Computed values

a-In–Ga–Zn–O with cation ratio In:Ga:Zn = 5:1:3, O atom (bonded to 1 In, 1 Ga and 2 Zn; 4.00 Å from the defect) at interstitial H (charge -1; as a hydroxyl; nearest metals In at 2.5 Å, In at 2.6 Å, In at 2.6 Å, Ga at 2.7 Å and Zn at 3.0 Å); DFT-r2SCAN (remark: such values missed their lab check; a learned potential made the glass; it may ionize in a larger cell; metals trap two of the electrons, and in HSE06 such forms are almost never as stable as charge +1); ¹⁷O NMR quadrupolar coupling parameter C_Q: -2.71 MHz; asymmetry parameter η of the electric field gradient tensor: 0.62
amorphous Ga-Zn oxide (Ga:Zn = 5:1), O atom (bonded to 3 Ga; 2.78 Å from the defect) at an O vacancy (charge +2; the missing O was bonded to 3 Ga; nearest metals Ga at 2.2 Å, Ga at 2.5 Å, Ga at 2.6 Å, Ga at 3.1 Å and Zn at 3.1 Å); HSE06 on r2SCAN geometries (remark: such values missed their lab check; a learned potential made the glass); ¹⁷O NMR quadrupolar coupling parameter C_Q: 4.45 MHz
a-In–Ga–Zn–O with cation ratio In:Ga:Zn = 5:1:6, O atom (bonded to 3 In and 1 Zn; 3.25 Å from the defect) at an O vacancy holding two H (charge +2; as one H on metal and a hydroxyl; the missing O was bonded to 1 In and 2 Zn; nearest metals Zn at 1.9 Å, Zn at 2.0 Å, In at 2.2 Å, Zn at 2.7 Å and Zn at 3.1 Å); HSE06 on r2SCAN geometries (remark: such values missed their lab check; a learned potential made the glass); ¹⁷O NMR quadrupolar coupling parameter C_Q: 3.23 MHz
amorphous InGaZnO4 (cooled at 3 K/ps), O atom (bonded to 2 In and 1 Ga; 3.35 Å from the defect) at an O vacancy with one H 2.4 Å away (charge -1; as H on metal; the missing O was bonded to 2 Ga and 1 Zn; the metals nearest to the vacant site are Zn at 1.4 Å, Ga at 1.4 Å, Ga at 2.0 Å, Zn at 3.4 Å and Zn at 3.7 Å); LAK on r2SCAN geometries (remark: such values missed their lab check; a learned potential made the glass; it may ionize in a larger cell; metals trap two of the electrons, and in HSE06 such forms are almost never as stable as charge +1); ¹⁷O NMR quadrupolar coupling parameter C_Q: 3.23 MHz
a-In–Ga–Zn–O with cation ratio In:Ga:Zn = 10:1:1, O atom (bonded to 4 In at 2.11 to 2.53 Å), defect-free, quenched sample 7; DFT-r2SCAN (remark: such values missed their lab check; a learned potential made the glass); ¹⁷O NMR quadrupolar coupling parameter C_Q: -1.01 MHz; asymmetry parameter η of the electric field gradient tensor: 0.84
a-In–Ga–Zn–O with cation ratio In:Ga:Zn = 3:2:1, O atom (bonded to 3 In and 1 Zn; 2.90 Å from the defect) at an O vacancy holding one H (charge +1; as H on metal; the missing O was bonded to 2 In, 1 Ga and 1 Zn; nearest metals Ga at 1.9 Å, Zn at 2.1 Å, In at 2.3 Å, In at 2.7 Å and In at 3.2 Å); HSE06 on r2SCAN geometries (remark: such values missed their lab check; a learned potential made the glass; the sign means little, as η is near 1); ¹⁷O NMR quadrupolar coupling parameter C_Q: -2.21 MHz
a-GaZnO (Ga:Zn = 1:1), O atom (bonded to 1 Ga and 3 Zn; 2.60 Å from the defect) at an O vacancy (charge 0; the missing O was bonded to 1 Ga and 3 Zn; nearest metals Zn at 1.4 Å, Zn at 1.8 Å, Zn at 2.1 Å, Ga at 2.2 Å and Ga at 3.5 Å); DFT-r2SCAN (remark: such values missed their lab check; a learned potential made the glass; the sign means little, as η is near 1); ¹⁷O NMR quadrupolar coupling parameter C_Q: 2.50 MHz; asymmetry parameter η of the electric field gradient tensor: 0.97
a-InGaO (In:Ga = 2:1), O atom (bonded to 3 In; to 3 In and 1 Ga without the defect; 3.16 Å from the defect) at an O vacancy holding one H (charge -1; as H on metal; the missing O was bonded to 1 In and 2 Ga; nearest metals Ga at 1.7 Å, Ga at 1.9 Å, In at 1.9 Å, In at 3.2 Å and In at 3.3 Å); DFT-r2SCAN (remark: such values missed their lab check; a learned potential made the glass; it may ionize in a larger cell; metals trap two of the electrons, and in HSE06 such forms are almost never as stable as charge +1); ¹⁷O NMR quadrupolar coupling parameter C_Q: 3.79 MHz; asymmetry parameter η of the electric field gradient tensor: 0.76
a-InGaO (In:Ga = 3:1), O atom (bonded to 3 In and 1 Ga; 2.92 Å from the defect) at an O vacancy (charge 0; the missing O was bonded to 4 In; nearest metals In at 1.7 Å, In at 2.3 Å, In at 2.6 Å, In at 2.7 Å and Ga at 2.9 Å); DFT-r2SCAN (remark: such values missed their lab check; a learned potential made the glass; it may ionize in a larger cell); ¹⁷O NMR quadrupolar coupling parameter C_Q: 2.70 MHz; asymmetry parameter η of the electric field gradient tensor: 0.77
a-In–Ga–Zn–O with cation ratio In:Ga:Zn = 2:1:3, O atom (bonded to 1 In, 1 Ga and 1 Zn; 2.91 Å from the defect) at an O vacancy holding one H (charge +1; as H on metal; the missing O was bonded to 2 In and 1 Ga; nearest metals In at 2.1 Å, In at 2.3 Å, Ga at 2.7 Å, Zn at 3.0 Å and Ga at 3.2 Å); DFT-r2SCAN (remark: such values missed their lab check; a learned potential made the glass; includes a lasting rearrangement of the glass); ¹⁷O NMR quadrupolar coupling parameter C_Q: 5.41 MHz; asymmetry parameter η of the electric field gradient tensor: 0.25
a-InGaO (In:Ga = 1:5), O atom (bonded to 3 Ga at 1.85 to 1.94 Å), defect-free, quenched sample 3; HSE06 on r2SCAN geometries (remark: such values missed their lab check; a learned potential made the glass); ¹⁷O NMR quadrupolar coupling parameter C_Q: 6.32 MHz
a-In–Ga–Zn–O with cation ratio In:Ga:Zn = 1:3:6, O atom (bonded to 2 Ga and 1 Zn; 3.81 Å from the defect) at interstitial H (charge +1; as a hydroxyl; nearest metals Ga at 2.4 Å, Zn at 2.6 Å, Zn at 2.6 Å, Ga at 2.8 Å and Zn at 3.1 Å); DFT-r2SCAN (remark: such values missed their lab check; a learned potential made the glass); ¹⁷O NMR quadrupolar coupling parameter C_Q: 4.23 MHz; asymmetry parameter η of the electric field gradient tensor: 0.59
a-GaZnO (Ga:Zn = 2:1), O atom (bonded to 2 Ga and 1 Zn at 1.83 to 1.91 Å), defect-free, quenched sample 6; HSE06 on r2SCAN geometries (remark: such values missed their lab check; a learned potential made the glass); ¹⁷O NMR quadrupolar coupling parameter C_Q: 5.64 MHz
a-InZnO (In:Zn = 5:1), O atom (bonded to 3 In and 1 Zn; 2.56 Å from the defect) at an O vacancy holding one H (charge -1; as H on metal; the missing O was bonded to 3 In; nearest metals In at 1.9 Å, In at 2.0 Å, In at 3.4 Å, In at 3.5 Å and Zn at 3.5 Å); LAK on r2SCAN geometries (remark: such values missed their lab check; a learned potential made the glass; it may ionize in a larger cell; metals trap two of the electrons, and in HSE06 such forms are almost never as stable as charge +1); ¹⁷O NMR quadrupolar coupling parameter C_Q: -1.36 MHz
a-GaZnO (Ga:Zn = 1:2), O atom (bonded to 1 Ga and 3 Zn; 3.56 Å from the defect) at interstitial H (charge -1; as a hydroxyl; nearest metals Ga at 2.4 Å, Zn at 2.5 Å, Zn at 2.5 Å, Zn at 2.7 Å and Zn at 2.7 Å); HSE06 on r2SCAN geometries (remark: such values missed their lab check; a learned potential made the glass; metals trap two of the electrons, and in HSE06 such forms are almost never as stable as charge +1; includes a lasting rearrangement of the glass); ¹⁷O NMR quadrupolar coupling parameter C_Q: 2.38 MHz
a-In–Ga–Zn–O with cation ratio In:Ga:Zn = 3:1:1, O atom (bonded to 1 In and 2 Zn at 1.84 to 2.09 Å), defect-free, quenched sample 5; HSE06 on r2SCAN geometries (remark: such values missed their lab check; a learned potential made the glass); ¹⁷O NMR quadrupolar coupling parameter C_Q: 4.41 MHz
a-InZnO (In:Zn = 2:1), O atom (neighbours In at 2.16 Å (which has 5 O), In at 2.16 Å (6 O), In at 2.22 Å (5 O), In at 2.41 Å (6 O); 2.7 Å from the defect) at interstitial H (charge -1; as H on metal; nearest metals In at 1.9 Å, In at 1.9 Å, In at 2.5 Å, In at 3.1 Å and In at 3.4 Å); HSE06 on r2SCAN geometries (remark: such values missed their lab check; a learned potential made the glass; the structure isn't a minimum in HSE06; usually not the lowest form at this charge; includes a lasting rearrangement of the glass); ¹⁷O NMR quadrupolar coupling parameter C_Q: 3.35 MHz; asymmetry parameter η of the electric field gradient tensor: 0.54
a-In–Ga–Zn–O with cation ratio In:Ga:Zn = 1:4:1, O atom (bonded to 1 Ga and 2 Zn; 2.79 Å from the defect) at an O vacancy holding one H (charge +1; as H on metal; the missing O was bonded to 1 In, 1 Ga and 1 Zn; nearest metals Ga at 2.1 Å, Zn at 2.1 Å, In at 2.7 Å, Ga at 2.7 Å and Zn at 3.1 Å); LAK on r2SCAN geometries (remark: such values missed their lab check; a learned potential made the glass); ¹⁷O NMR quadrupolar coupling parameter C_Q: 3.05 MHz
a-InGaO (In:Ga = 1:1), O atom (bonded to 3 Ga; 2.66 Å from the defect) at an O vacancy (charge +2; the missing O was bonded to 1 In and 2 Ga; nearest metals In at 2.4 Å, Ga at 2.9 Å, In at 3.3 Å, Ga at 3.4 Å and Ga at 3.5 Å); DFT-r2SCAN (remark: such values missed their lab check; a learned potential made the glass; includes a lasting rearrangement of the glass); ¹⁷O NMR quadrupolar coupling parameter C_Q: 4.85 MHz; asymmetry parameter η of the electric field gradient tensor: 0.46
a-GaZnO (Ga:Zn = 1:5), O atom (bonded to 4 Zn; 3.36 Å from the defect) at an O vacancy holding two H (charge 0; as two H on metals; the missing O was bonded to 1 Ga and 3 Zn; nearest metals Ga at 1.8 Å, Zn at 2.0 Å, Zn at 2.7 Å, Zn at 2.8 Å and Zn at 3.1 Å); DFT-r2SCAN (remark: such values missed their lab check; a learned potential made the glass; the sign means little, as η is near 1); ¹⁷O NMR quadrupolar coupling parameter C_Q: -1.71 MHz; asymmetry parameter η of the electric field gradient tensor: 0.95
a-In–Ga–Zn–O with cation ratio In:Ga:Zn = 2:3:1, O atom (bonded to 2 In, 1 Ga and 1 Zn; 3.38 Å from the defect) at interstitial H (charge +1; as a hydroxyl; nearest metals Ga at 2.6 Å, Zn at 2.6 Å, In at 2.7 Å, In at 2.7 Å and In at 2.7 Å); LAK on r2SCAN geometries (remark: such values missed their lab check; a learned potential made the glass; the structure isn't a minimum in HSE06; includes a lasting rearrangement of the glass); ¹⁷O NMR quadrupolar coupling parameter C_Q: 3.04 MHz
a-InGaO (In:Ga = 1:2), O atom (bonded to 3 Ga at 1.84 to 2.01 Å), defect-free, quenched sample 4; DFT-r2SCAN (remark: such values missed their lab check; a learned potential made the glass); ¹⁷O NMR quadrupolar coupling parameter C_Q: 5.27 MHz; asymmetry parameter η of the electric field gradient tensor: 0.71
amorphous In-Zn oxide (In:Zn = 1:5), O atom (bonded to 4 Zn; 2.66 Å from the defect) at interstitial H (charge +1; as a hydroxyl; nearest metals Zn at 2.4 Å, Zn at 2.4 Å, Zn at 2.5 Å, In at 2.7 Å and Zn at 2.7 Å); HSE06 on r2SCAN geometries (remark: such values missed their lab check; a learned potential made the glass); ¹⁷O NMR quadrupolar coupling parameter C_Q: 2.62 MHz
a-In–Ga–Zn–O with cation ratio In:Ga:Zn = 4:1:1, O atom (bonded to 2 In and 1 Ga; 3.98 Å from the defect) at an O vacancy holding one H (charge +1; as H on metal; the missing O was bonded to 4 In; nearest metals In at 2.1 Å, In at 2.2 Å, In at 2.3 Å, In at 2.8 Å and In at 3.8 Å); DFT-r2SCAN (remark: such values missed their lab check; a learned potential made the glass); ¹⁷O NMR quadrupolar coupling parameter C_Q: 5.35 MHz; asymmetry parameter η of the electric field gradient tensor: 0.36